DFT (r2SCAN) run on BaZnP2O7 (P-1, no. 2), (100) surface plane, O termination above O and BaZnO, from the bulk band edges finished: ionization energy = 7.24 eV
DFT (r2SCAN) run on La3YAl8 (P3m1), (0001) surface, ending in half a plane of Al over La finished: workfunction = 2.42 eV
hybrid DFT (HSE06) run on wurtzite AlN (P63mc), Si on Al's site next to a vacancy of Al (remark: another spin is within 0.1 eV) finished: net spin moment at charge +2 = 0 μ_B, net spin moment at charge +1 = 3 μ_B
hybrid DFT (HSE06) run on rhombohedral LaAlO3 (R-3c, no. 167), interstitial Zn (Zn_i) diffusion, doubly positive finished: 3D migration barrier = 0.89 eV
DFT (r2SCAN) run on bixbyite In2O3 (Ia-3), Mg on In's site next to Mg on In's site finished: binding energy of the complex for Mg_In⁰ + Mg_In⁰ -> (Mg_In–Mg_In)⁰ (positive = bound) = 0.82 eV, binding energy of the complex for Mg_In⁻ + Mg_In⁻ -> (Mg_In–Mg_In)²⁻ (positive = bound) = -0.45 eV
DFT (r2SCAN) run on LuCr4Al8 (I4/mmm, no. 139), (100) surface plane, LuAl4 termination above Al and, on the other side, Al termination above Al and 4 Cr finished: average surface energy = 1.51 J/m^2, half the trace of the mean surface stress tensor (tensile positive) = 0.9 N/m
DFT (r2SCAN) run on Ba2MgMoO6 (Fm-3m), (111) surface, ending in half a plane of Mg over BaO3 finished: displacement of surface magnesium atoms away from the middle of the slab = -0.50 Å
hybrid DFT (HSE06) run on Sr2CaMoO6 (Pmmn), (100) surface, ending in 2 O over Sr2CaMoO2, from the bulk band edges finished: electron affinity = 3.44 eV
DFT (r2SCAN) run on LuNi2Si2 (I4/mmm, no. 139), (101) surface plane, Lu termination above Ni finished: workfunction = 2.73 eV
r2SCAN+rVV10 run on PuSnBr6 (C2/m, no. 12) finished: ΔH_f = -1.27 eV per atom
r2SCAN+rVV10 with HSE06 band edges run on CuHg2AlTe4 (Pmn21, no. 31), substitutional Fe impurity at the Cu site, growth conditions giving the lowest defect formation energy finished: midgap formation energy = 0.67 eV
r2SCAN with HSE06 band edges run on Ag2MgGeS4 (I-4), Mg on Ag's site, site 2a at 0 0 0, in the growth that favours it most (remark: further charges may be stable) finished: midgap formation energy = 0.47 eV
PBE0 run on beta-Ga2O3, defect pair of a substitutional Ge impurity at the Ga site and a substitutional S impurity at the O site (remark: Ge_Ga–S_O(+5) may not be converged; the host may rearrange around Ge_Ga–S_O(+5); S_O(+4) may not be converged; the host may rearrange around S_O(+4)) finished: binding energy of the complex for Ge_Ga⁺ + S_O⁴⁺ -> (Ge_Ga–S_O)⁵⁺ (positive = bound) = -1.63 eV
DFT (r2SCAN) run on Ni7Ir (Fm-3m), (111) surface, ending in Ni3Ir over 4 Ni finished: workfunction = 5.08 eV
r2SCAN+rVV10 with HSE06 band edges run on SbOF3 (P-1, no. 2), vacancy on the F sublattice, 2i site at (0.4, 0.13, 0.27) finished: ε(0/+) − E_v = 2.98 eV, E_c − ε(0/+) = 1.91 eV, ε(-/0) − E_v = 3.21 eV, E_c − ε(-/0) = 1.69 eV
r2SCAN with HSE06 band edges run on delafossite CuAlO2 (R-3m, no. 166), substitutional Mg impurity at the Al site, growth conditions giving the lowest defect formation energy (remark: further charges may be stable) finished: formation energy E_f of the defect with charge -1 for a Fermi level at the top of the valence band = 1.25 eV
r2SCAN with HSE06 band edges run on HoPdBi (F-43m), interstitial H, in the growth that favours it most finished: formation energy E_f of the defect with charge +1 for a Fermi level at the top of the valence band = 1.75 eV, formation energy E_f of the defect with charge 0 for a Fermi level at the top of the valence band = 1.51 eV, formation energy E_f of the defect with charge -1 for a Fermi level at the top of the valence band = 1.52 eV
hybrid DFT (HSE06) run on CuPt-ordered InAs0.5P0.5 (R3m, no. 160), P antisite on the In site, at (0, 0, 0), Wyckoff 3a finished: ε(+/2+) − E_v = 0.81 eV, E_c − ε(+/2+) = 0.02 eV, ε(0/+) − E_v = 0.83 eV, E_c − ε(0/+) = 0.00 eV
hybrid DFT (HSE06) run on InVO4 (Cmcm, no. 63), (011) surface plane, 2 O termination above 2 O and V, from the bulk band edges finished: electron affinity = 4.40 eV
r2SCAN with HSE06 band edges run on BaGeTeO6 (P-6c2, no. 188), substitutional K impurity at the Ba site finished: FWHM at 300 K of the luminescence from electron capture by a centre of charge 0 = 0.71 eV
DFT (r2SCAN) run on CoNiSi4 (P4/mmm, no. 123), (001) surface plane, Ni termination above 2 Si finished: workfunction = 4.19 eV
r2SCAN+rVV10 run on rhombohedral MoS2 finished: energy above hull (E_hull) = 0.0 meV/atom, E_coh per atom = 5.04 eV per atom, mass density = 4.91 g/cc [measured: density = 5.0098 g/cm³ (3R, single crystal); MoS2 (P63/mmc): cohesive energy = 5.18 eV per atom]
DFT (r2SCAN) run on Gd2Cu2In (P4/mbm, no. 127), (110) surface plane, Cu termination above Gd2Cu2 finished: workfunction = 4.06 eV
r2SCAN+rVV10 run on SixCr1−xSe2 (x = 0.938) (P21/c, no. 14), randomly substituted solid solution finished: ⟨d_NN(Si–Se)⟩ = 2.29 Å, ⟨d_NN(Cr–Se)⟩ = 2.32 Å